With r²SCAN on r²SCAN+rVV10 geometries, we obtain for the reaction In-O + H2S → In-SH + H-O of one molecule with one In-O bond in non-crystalline In$_{2}$O$_{3}$ (at one 2.36 Å bond picked for a low transition state, with the attacked In bonded to 6 O, and the leaving O to 4 In at angles of 93°, 93° and 134° to the bond) (remark: the same calculation in r2SCAN+rVV10 missed its lab check on reaction energies; a learned potential made the glass; other bonds change too; the search is unsure in glasses with a metal; the molecule falls apart with no barrier) a ΔE$_{rxn}$ (vs. free molecule + empty glass, negative = favourable) of 1.88 eV.
With r²SCAN+rVV10//rev-vdW-DF2, we obtain for NH$_{3}$* → NH$_{2}$* + H* on Mo(321) already carrying 10.8 × 10¹⁴ F adatoms/cm² (1.11 nm² cell) (remark: not checked against measurements) an energy change of the surface reaction, each species adsorbed on its own of -0.30 eV.
With r²SCAN+rVV10//rev-vdW-DF2, we obtain for the reaction Rh(MeCp)(chd)* + O* → Rh(cyclo[CH2CHCHCHCHCH])(MeCp)* + OH* on Rh(100) (chd: 1,3-cyclohexadiene) (remark: this method puts whole depositions too far uphill; an adsorbed state has a lower form, perhaps behind a barrier; a bond is so stretched that an adsorbate may be little more than its pieces) an energy change of the surface reaction, each species adsorbed on its own of -3.39 eV.
Calculations on the reaction Cu(P(CH3)3)(Cp)* + H* → Cu(P(CH3)3)* + CpH* on Al/Cu-terminated θ-CuAl2(101) with optB88-vdW//rev-vdW-DF2 (remark: this method puts whole depositions too far uphill; a bond is so stretched that an adsorbate may be little more than its pieces) yield an energy change of the surface reaction, each species adsorbed on its own of -0.46 eV.